Computed values

double perovskite Ba2FeMoO6 (Fm-3m), -2.4% biaxial strain in the (110) plane
functional: r²SCAN
density: 6.816 g/cm³
mean distance to the nearest neighbour: 2.117 Å
shortest distance from Mo to its first shell of neighbours: 1.932 Å
longest distance from Mo to its first shell of neighbours: 1.950 Å
strain normal to the (110) plane: 1.756 %

Ru3Ga (Fm-3m, cubic)
functional: LAK
density of states within about 0.2 eV of the Fermi level: 0.722 states/eV per atom
mean Fermi velocity: 2.963 10⁵ m/s
spin polarisation near the Fermi level: 71.58 %
largest spin moment on one atom: 1.902 μB

Hf4Si2GeZn (P-6m2, hexagonal)
functional: HSE
bulk modulus: 107 GPa

B5AlN4As2 (R3, rhombohedral)
functional: HSE
calculated band gap: 2.7 eV

Ba2SrIn3Si3H3 (R3, rhombohedral)
functional: GGA-PBEsol
energy of formation: -0.4 eV per atom

SrCu2GeSb2 (P-3m1)
functional: WC
density of states within about 0.2 eV of the Fermi level: 0.130 states/eV per atom

SrBi2S4 (R-3m, rhombohedral)
functional: MS1
remark: doubtful: it includes the strain energy of another functional's geometry
energy of formation: -0.8 eV per atom

LaYScAlO6 (R3, rhombohedral), -1% uniaxial strain along [11-20]
functional: r2SCAN+rVV10
energy relative to the unstrained cell: 0.973 meV/atom
uniaxial stress, positive in tension: -2.328 GPa

Ta2WMoSe8 (P-6m2, hexagonal), +1.6% uniaxial strain along [11-20]
functional: r2SCAN+D3(BJ)
volume: 22 Å³ per atom

Rb2Sc2Bi2S (I4/mmm, tetragonal)
functional: DFT-LDA
density of states within about 0.2 eV of the Fermi level: 0.271 states/eV per atom

La2Ir4GeSi3 (P-4m2, tetragonal), -2.4% biaxial strain in the (001) plane
functional: LAK
remark: doubtful
density of states within about 0.2 eV of the Fermi level: 0.530 states/eV per atom

ScFe2Ga4 (I4/mmm), at 2 GPa
functional: GGA-PBEsol
net moment: 0.5 μB per atom